Calculated properties

Cu3Zn2Al (space group P-3m1, No. 164), (10-12) facet, slab: large
functional: the study of adsorption in BEEF-vdW (on RPBE's structures)
σ_BEEF-vdW(ΔE_ads(H)): 0.08 eV
BEEF-vdW uncertainty in the adsorption energy of CO: 0.10 eV
σ_BEEF-vdW(ΔE_ads(H) − ΔE_ads(CO)): 0.08 eV

NbSiP (space group Pnma, No. 62), (1 0 1) facet
functional: the study of adsorption in BEEF-vdW (on RPBE's structures)
σ_BEEF-vdW(ΔE_ads(H)): 0.10 eV

Ti2BiN (space group Pmmn, No. 59), (0 0 1) facet, slab: large
functional: the study of adsorption in BEEF-vdW (on RPBE's structures)
σ_BEEF-vdW(ΔE_ads(H)): 0.08 eV

Zr3Ru2Ag2 (space group I4/mmm), (001) surface, slab: large
functional: the study of adsorption in BEEF-vdW (on RPBE's structures)
σ_BEEF-vdW(ΔE_ads(H)): 0.11 eV
BEEF-vdW uncertainty in the adsorption energy of CO: 0.22 eV
σ_BEEF-vdW(ΔE_ads(H) − ΔE_ads(CO)): 0.13 eV

Mg5Pd2Pt4Hg (space group P4/mmm, No. 123), (0 0 1) facet
functional: the study of adsorption in BEEF-vdW (on RPBE's structures)
σ_BEEF-vdW(ΔE_ads(H)): 0.12 eV

Ti2CN (space group P4/nmm, No. 129), (0 0 1) facet, slab: large
functional: the study of adsorption in BEEF-vdW (on RPBE's structures)
σ_BEEF-vdW(ΔE_ads(H)): 0.14 eV